Computed values

- rhombohedral Sc2VAl3 (space group R-3m): r2SCAN meta-GGA average interband dielectric loss factor ε″ over the 800–2500 nm band 30